First-principles data

Pb2SnTiO6 in No. 123 was studied in GGA-PBE (remark: doubtful), where its volumetric mass density equals 8.506 g/cm3 and its mean bond length between the Sn site and its 6 nearest neighbours equals 2.053 angstrom. Within GGA-PBE, NbTi2VO8 in No. 35 is found to have a volumetric mass density of 4.659 g/cm3, a mean distance to the closest neighbouring atom of 1.965 angstrom, a unit cell dimension a of 6.594 angstrom, a cell length b of 6.636 angstrom, a lattice parameter c of 5.989 angstrom and a mean bond length between the Nb site and its 6 nearest neighbours of 1.998 angstrom. Ag3In in No. 65 was studied in GGA-PBE, where its volumetric mass density equals 9.215 g/cm3, its mean distance to the closest neighbouring atom equals 2.880 angstrom, its unit cell dimension a equals 3.208 angstrom, its cell length b equals 5.053 angstrom, its lattice parameter c equals 9.747 angstrom and its minimum pair distance r_min around Ag sites equals 2.843 angstrom. Within GGA-PBEsol, PdNiSi4 in R-3m is found to have a volumetric mass density of 5.298 g/cm3, a mean distance to the closest neighbouring atom of 2.364 angstrom, a unit cell dimension a of 3.932 angstrom, a lattice parameter c of 19.48 angstrom and a mean bond length between the Pd site and its 8 nearest neighbours of 2.467 angstrom.